| crystal | space group | theory | result |
|---|---|---|---|
| Zr5Mo11TcSbO48 | Cm | r2SCAN+rVV10 | bulk modulus 38 GPa |
| Ti3C2As | P63/mmc | GGA-PBEsol | formation energy -0.97 eV/atom |